DFT (PBEsol) predicts that Al16P10SiAs5 (space group P1) (two solute atoms near each other) (remark: doubtful) has an interaction energy of the pair (negative for attraction) of -0.510 eV. DFT-LDA predicts that LiPb5Cd2Te8 (space group P1) (two solute atoms near each other) (remark: doubtful: it includes the strain energy of another functional's geometry) has an interaction energy of the pair (negative for attraction) of 0.155 eV. rVV10 predicts that Zr3PTe14 (space group P1) (two solute atoms near each other) (remark: doubtful: the cells may differ in a second way, such as a distortion that only some of them made, so their differences needn't come from the stated change) has an interaction energy of the pair (negative for attraction) of -0.357 eV. r2SCAN-L predicts that Rh15Ir2Pt19 (space group P-1) (far pair) (remark: doubtful: it includes the strain energy of another functional's geometry) has an interaction energy of the pair (negative for attraction) of 0.001 eV. DFT (PBEsol) predicts that Y9AgPd5Cu3 (space group Cm) (far pair) (remark: doubtful: the reference from which the result counts may be unsound) has an interaction energy of the pair (negative for attraction) of 0.030 eV. SevenNet-l3i5+D3(BJ) (machine-learned potential) gives Hf2ZrTiAsS7 (space group P1) (close pair) (remark: doubtful) an interaction energy of the pair (negative for attraction) of -0.824 eV. Hartree-Fock gives Mg5PbGe6O18 (space group C2/c) (far configuration) (remark: doubtful: it includes the strain energy of another functional's geometry) an interaction energy of the pair (negative for attraction) of -0.927 eV. SevenNet-l3i5 (machine-learned potential) predicts that Sc4Cu4PO7 (space group P-3m1) (far configuration) has an interaction energy of the pair (negative for attraction) of 0.480 eV. HSE06 hybrid DFT predicts that In7NiSe8 (space group Cm) (middle pair) (remark: doubtful: it includes the strain energy of another functional's geometry) has an interaction energy of the pair (negative for attraction) of -0.582 eV. HSE06 hybrid DFT gives BeAl6P2As5 (space group C2) (pair in the middle configuration) (remark: doubtful: it includes the strain energy of another functional's geometry) an interaction energy of the pair (negative for attraction) of -0.176 eV. HISS predicts that Ag8PdZnAl2 (space group Cm) (two solute atoms near each other) (remark: doubtful: it includes the strain energy of another functional's geometry) has an interaction energy of the pair (negative for attraction) of -0.043 eV. HSE06 hybrid DFT predicts that Gd2Nb2PO7 (space group P1) (two solute atoms near each other) (remark: doubtful: it includes the strain energy of another functional's geometry) has an interaction energy of the pair (negative for attraction) of -3.859 eV. MACE-MPA-0 (machine-learned potential) predicts that In7FeP8 (space group Fmm2) (two solute atoms near each other) has an interaction energy of the pair (negative for attraction) of 0.173 eV. r2SCAN+SOC gives Al12GeP7As2Sb2 (space group P1) (pair in the middle configuration) (remark: doubtful: it includes the strain energy of another functional's geometry) an interaction energy of the pair (negative for attraction) of 0.089 eV. optPBE-vdW predicts that Sr9YAg4Zn2 (space group Cm) (far configuration) (remark: doubtful: it includes the strain energy of another functional's geometry) has an interaction energy of the pair (negative for attraction) of -0.042 eV. r2SCAN meta-GGA gives Mg7InCu2Ga2 (space group I2_12_12_1) (far configuration) (remark: doubtful: the cell, or its vacuum, may be too small for this result) an interaction energy of the pair (negative for attraction) of 0.111 eV. r2SCAN meta-GGA predicts that Hf7Nb12Mo2W7C21 (space group P1) (two solute atoms near each other) (remark: doubtful: the cells may differ in a second way, such as a distortion that only some of them made, so their differences needn't come from the stated change) has an interaction energy of the pair (negative for attraction) of 0.019 eV. HSE06 hybrid DFT gives Mn4BeSn7 (space group Imm2) (far configuration) (remark: doubtful: it includes the strain energy of another functional's geometry) an interaction energy of the pair (negative for attraction) of -0.172 eV. HSE06 hybrid DFT gives Ti7VMo4Co4 (space group Amm2) (pair in the middle configuration) (remark: doubtful: it includes the strain energy of another functional's geometry) an interaction energy of the pair (negative for attraction) of 0.098 eV. r2SCAN+SOC predicts that Au8CdCu5Zn2 (space group P-1) (middle pair) (remark: doubtful: it includes the strain energy of another functional's geometry) has an interaction energy of the pair (negative for attraction) of -0.146 eV. rVV10 gives Ta2Sn4Pt2PSe15 (space group P3m1) (far pair) (remark: doubtful: the reference from which the result counts may be unsound) an interaction energy of the pair (negative for attraction) of 0.210 eV. HISS predicts that ScTi7In2C4P2 (space group Aem2) (far configuration) (remark: doubtful: it includes the strain energy of another functional's geometry) has an interaction energy of the pair (negative for attraction) of -0.097 eV. CHGNet 0.3.0 (machine-learned potential) predicts that Zr7TaAu2C4As2 (space group Cm) (two solute atoms near each other) has an interaction energy of the pair (negative for attraction) of 0.190 eV. HISS predicts that Mn8Al7As (space group Cmmm) (pair in the middle configuration) (remark: doubtful: it includes the strain energy of another functional's geometry) has an interaction energy of the pair (negative for attraction) of 0.031 eV.